Formula & Symmetry & Case & Functional & Remark & Result \\
\hline
free-standing SnO2(110) thin film (rutile, P42/mnm, 4 cation layers) & - & 2×1 supercell of 43 Å², on each face 1 O sites each replaced by 2 Cl & r2SCAN on r2SCAN+rVV10 geometries & not checked against measurements & γ_surf (mean of both faces, relative to the crystal and free HCl and H2O at 0 K) 0.51 J m⁻²; excess energy over bulk rutile (P42/mnm) and free HCl and H2O at 0 K 171.4 meV per cation; E_sub per substitution of 2 Cl for one O on the pristine slab, using HCl and producing H2O (negative when energetically favoured) -2.127 eV; magnitude of the vacuum-level offset between the two faces 0.00 eV \\
bare GaN(10-10) & - & O atom (in HO2; bonded to O, and to Ga of the surface) of reacted H2O2 (split into HO2 (on Ga) and H (on N)), coverage 1.01 per nm² & HSE06 ΔSCF on r2SCAN+rVV10 geometries & its lab check passed, but had no case like this; other products may be lower; less sure, as electrons probably drifted into a level that the hole pulls down & O 1s core-level binding energy (CLBE, from the surface's pre-adsorption vacuum level, aligned to one measured peak) 536.90 eV \\
wurtzite Al0.75Sc0.25N with Zn on 2.08% of the cation sites and Zr on 2.08% of the cation sites & - & stress-free, one quasi-random Al34Sc12ZrZnN48 cell, lowest unconstrained path found for polarization reversal in 48 formula units & DFT-PBEsol & not checked against measurements & polarization reversal barrier 68.1 meV per formula unit \\
polar orthorhombic (Pca21) HfO2 with Sc on 6.25% of the cation sites and Mo on 3.12% of the cation sites & - & stress-free, one quasi-random Hf29Sc2MoO64 cell, uniform polarization reversal with the polar and spacer layers swapping roles & r2SCAN+rVV10 & not checked against measurements & total energy change on polarization reversal with the dopant configuration frozen 1.8 meV per formula unit; c-axis spontaneous polarization, half the polarization change on switching 53.9 μC cm⁻² \\
SiFN(CH3)2* decomposition to N(CH3)2* and SiF* over the Si-terminated (210) facet of HfSi (lattice parameters ordered b < c < a) & - & - & RPBE//rev-vdW-DF2 & not checked against measurements & reaction energy with each species adsorbed separately 0.73 eV \\
(010) β-Ga2O3 hydroxylated to 5.8 bridging and 5.8 terminal OH/nm² & - & Zn atom (in HOZn; bonded to O, and to 3 O of the surface) of the adsorbed product of the step O-ZnEt* + H2O → O-Zn(OH)* + C2H6 (earlier: ZnEt2 binds at O-H and loses Et as C2H6), at a coverage of 0.73/nm² & HSE06 ΔSCF on r2SCAN+rVV10 geometries & its lab check passed, but had no case like this; its calibration, in a metal, may not carry over; the product may have lower forms & Zn 2p3/2 core-level binding energy (CLBE, from the surface's pre-adsorption vacuum level, aligned to one measured peak) 1027.38 eV \\
hexagonal wurtzite Zn0.67Mg0.33O(0001) slab between the N-terminated (111) surfaces of two ZrN electrodes shorted together & - & monodomain film with 8 cation planes and abrupt contacts, minority cation ordered in zigzag chains, mismatch taken up by straining the rocksalt ZrN, contact at the head end of P & r2SCAN+rVV10 & not checked against measurements; an electrode reconstructed & areal density of Zn(film)–N(electrode) contacts 7.3 per nm²; minimum d(Zn–N) across the interface (film Zn, electrode N) 2.02 Å; mean interfacial bond length between film Zn and electrode N 2.02 Å; areal density of Mg(film)–N(electrode) contacts 3.7 per nm²; minimum d(Mg–N) across the interface (film Mg, electrode N) 2.09 Å; mean interfacial bond length between film Mg and electrode N 2.09 Å \\
tungsten monocarbide & P-6m2 & beryllium incorporated on the tungsten sublattice & DFT-r2SCAN & not checked against measurements; may not be converged with the cell's size & defect formation energy of dissolved Be, chemical potentials fixed by bulk Be and bulk W 4.70 eV \\
2% biaxially compressed free-standing ML 2H-WSe2 containing one F_Se defect & - & - & rev-vdW-DF2 & such values missed their lab check & charge-state transition level (+/0) referenced to the VBM 0.79 eV; donor ionization energy (+/0) 0.76 eV; vacuum-referenced (+1/0) charge transition level -4.45 eV; acceptor ionization energy (0/-) 1.33 eV; charge-state transition level (0/-) under the CBM 0.22 eV; vacuum-referenced (0/-1) charge transition level -3.91 eV \\
reaction Rh(MeCp)(chd)(g) + 53/2 N2O(g) → Rh(s) + 12 CO2(g) + 5 H2(g) + 53/2 N2(g) + 5/2 H2O(g) & - & chd: 1,3-cyclohexadiene & ωB97M(2) with measured sublimation enthalpies & the same calculation in ωB97M-V missed its lab check & enthalpy change of the reaction at 298 K -79.49 eV \\
the intermediate in the aqueous cleavage of the Mo-N bond of MoO2(OH)-NHMoO2OH (a cluster model of the oxidised surface of a nitride of Mo) by HF with H3O⁺ & - & 3 further explicit waters, etchant at 1 mol/L, its parts already together, a path on which the metal first binds the new group; at this point: with the bond whole and a new group other than water on the metal & B3LYP-D4/C-PCM & - & d(Mo–N) for the bond to the leaving group 2.163 Å; Mo–F bond distance (new bond) 1.908 Å; ∠(new bond, bond to LG) 154 deg \\
amorphous SrTiO3 & - & reaction Sr-O + NH3 → Sr-NH2 + H-O of one molecule with one Sr-O bond, at one 2.41 Å bond picked for a low transition state, with the attacked Sr bonded to 7 O, and the leaving O to 2 Ti and 1 Sr at angles of 106° and 159° to the bond, at the transition state & r2SCAN+rVV10 & a learned potential made the glass; other bonds change too; the attacked bond doesn't fully break & Sr(attacked)–O(leaving) distance 2.50 Å; distance between the attacked Sr and the N of the molecule 3.01 Å; N–H distance (N from the molecule, H the transferred atom) 1.51 Å; d(O_leaving–H_transferred) 1.08 Å \\
gas-phase pre-insertion complex of RuCl2(CO)3 and SiF2 leading to Ru(SiClF2)Cl(CO)3 & - & in the singlet electronic state & ωB97X-D3(BJ) & - & entropy relative to the separated reactants at 298 K and 1 bar -177.6 J/(mol K); additional inter-reactant Ru–F bond distance 2.15 Å; Ru–F Mayer BO (additional inter-reactant bond) 0.25; Hirshfeld group charge Q of the atoms originating from the first reactant 0.15 e \\
Ba-doped polar orthorhombic ZrO2 (Pca2₁) with Ba on 6.25% of cation sites and charge-compensating vacancies on 3.12% of O sites & - & uniform cation-plane-crossing switching path through Pbcm (oxygen crosses), (001) film, ε_biax = -2%, one quasirandom Zr30Ba2O62 cell & DFT-r2SCAN & the same calculation in r2SCAN+rVV10 missed its lab check; real films switch at far lower fields & E_c (intrinsic, max. path slope, forward) 16.6 MV/cm; E_c,int from the path's maximum slope, backward direction 14.3 MV/cm \\
Al(CH2CHCH2)(N(CH3)2)/Ni2Al3(10-11) (Al-terminated) & - & - & optB88-vdW//rev-vdW-DF2 & the same calculation in rev-vdW-DF2 missed its lab check & ΔE_form (ref. Al(s), CH4(g), NH3(g), H2(g)) 2.02 eV \\
product complex of the gas-phase protolysis Ni(EtCp)2 + HI → Ni(EtCp)I + EtCpH & - & triplet; EtCpH: 1-ethylcyclopentadiene & ωB97X-D3(BJ) & - & entropy relative to the separated reactants at 298 K and 1 bar -136.3 J/(mol K); Hirshfeld group charge Q of the atoms originating from the first reactant 0.27 e; net spin population on the first reactant fragment 1.88 \\